DFT results

crystal & symmetry & system & functional & remark & result \\
\hline
cubic AlSb & Pa-3 & Hg substitutional on Al (HgAl), 1 in 16 & DFT (LDA) & doubtful: it includes the strain energy of another functional's geometry & ΔE$_{sub}$ 0.46 eV \\
rhombohedral ZrYP$_{2}$ (10-10) & R-3m & 8.8 Å film & hybrid DFT (HSE06) & - & DOS near E$_{F}$ (about ±0.2 eV) 0.377 states/eV per atom \\
TiGeTe4 & Cmc21 & sheet, 1 layer & HSE06+D3(BJ) & - & calculated lowest direct bandgap 1.052 eV; hole effective mass (harmonic mean over directions) 0.216 m0 \\
tetragonal Co$_{2}$TiSc & P4/mmm & - & DFT (PBEsol) & - & B$_{0}$ 125 GPa \\
ZnIn2S4 & - & Pb substituting for In (4-fold site) in a sheet, 1 in 8 & DFT (PBEsol) & doubtful: the moment doesn't fit the electron count, so bands are partly filled on this k-mesh & calculated width of the largest electronic gap close to E$_{F}$ 0.621 eV; calculated energy separation between the highest filled and lowest empty states 0.000 eV \\
monoclinic HfSrP$_{2}$O$_{8}$ & C2/m & - & hybrid DFT (HSE06) & - & unit cell dimension a 8.402 angstrom; lattice parameter b 5.315 angstrom; c lattice constant 7.566 angstrom \\
FeCuSb2Te2 & Pmc21 & - & SOGGA & not the ground state & magnetic moment 0.42 Bohr magnetons per atom \\
monoclinic Ni$_{7}$Fe$_{5}$ (100) & C2/m & 5.3 Å film & PBEsol+SOC & - & DOS near E$_{F}$ (about ±0.2 eV) 1.117 states/eV per atom; maximum atom-resolved spin moment 2.943 μB; highest atom-resolved orbital moment m$_{L}$ in absolute value 0.067 μB \\
TiAg2Al & P4/mmm & (110) surface, 8.4 Å film & r2SCAN+rVV10 & - & DOS near E$_{F}$ (about ±0.2 eV) 0.610 states/eV per atom; spin polarisation near the Fermi level 31.04 %; maximum atom-resolved spin moment 1.505 μB \\
tetragonal Sc$_{5}$As$_{4}$Se (110) & I4/m & 12.1 Å film & PET-OMat-S (machine-learned potential) & - & surface energy 1.08 J/m^2 \\
Y3CuZn2 & P4/mmm & (101) surface, 13.2 Å film & HISS & - & work function φ 3.57 eV \\
hexagonal Ni$_{6}$Pt$_{2}$LaCaB$_{2}$ & P6/mmm & neutral vacancy on the B sublattice (VB), 36-atom cell, from the pure elements & DFT (PBEsol) & - & E$_{form}$ 2.21 eV \\
hexagonal InNi$_{3}$ & P6$_{3}$/mmc & Au substitutional on In (AuIn), 1 in 6 & WC & doubtful: it includes the strain energy of another functional's geometry & ΔE$_{sub}$ 0.82 eV \\
V6RuCo & Pm-3 & Cu substituting for Co, 1 in 4 & HISS & - & DOS near E$_{F}$ (about ±0.4 eV) 0.445 states/eV per atom \\
tetragonal Al$_{4}$PtGe (101) & P4/mmm & 10.3 Å film & DFT (LDA) & - & work function φ 4.12 eV \\
orthorhombic Cu$_{3}$Co$_{3}$Pt$_{2}$ & C222 & - & DFT (r2SCAN) & - & DOS near E$_{F}$ (about ±0.4 eV) 0.629 states/eV per atom; spin polarisation near the Fermi level -56.28 %; isotropic shear modulus μ (Hill approximation) 53.82 GPa; Young's modulus (Voigt–Reuss–Hill average) 147.4 GPa; highest Γ-point phonon frequency of the simulation cell 259.9 cm⁻¹; maximum atom-resolved spin moment 2.113 μB \\
tetragonal NiCoMo$_{2}$ (100) & I4/mmm & 7.4 Å film & SCAN+rVV10 & - & work function φ 4.42 eV \\
monoclinic BiLaO$_{4}$ & C2/c & - & TM & - & calculated energy gap 1.35 eV \\
trigonal NaKGe$_{2}$As$_{2}$ (11-20) & P3m1 & 7.6 Å film & DFT (PBEsol) & - & E$_{vac}$ − E$_{VBM}$ 3.18 eV \\
hexagonal AlCdLa$_{3}$S$_{7}$ & P6$_{3}$ & neutral S interstitial ($\mathrm{S_{i}}$), 24-atom cell & DD-PBE0 & - & calculated width of the largest electronic gap close to E$_{F}$ 2.736 eV; calculated energy separation between the highest filled and lowest empty states 2.736 eV \\
CsSr2SbO5 & Immm & - & DFT (r2SCAN) & - & atomic volume 16.6 A^3/atom \\
ZrGeO4 & C2/c & Pb substituting for Zr, 1 in 4 & DFT (LDA) & - & calculated width of the largest electronic gap close to E$_{F}$ 1.708 eV; calculated energy separation between the highest filled and lowest empty states 1.708 eV \\
orthorhombic MnMg$_{3}$O$_{4}$ & Cmmm & neutral vacancy on the Mg sublattice (VMg) (site 2 of 2), 32-atom cell & WC & - & M$_{tot}$ per cell 0.000 μB; maximum atom-resolved spin moment 4.299 μB \\
rhombohedral Al$_{4}$Pt$_{2}$Co & R-3m & - & PET-OMat-S (machine-learned potential) & - & isotropic shear modulus μ (Hill approximation) 77.31 GPa; Young's modulus (Voigt–Reuss–Hill average) 198.0 GPa; C$_{11}$ 259.8 GPa; C$_{12}$ 104.6 GPa; C$_{13}$ 93.27 GPa; C$_{33}$ 253.7 GPa \\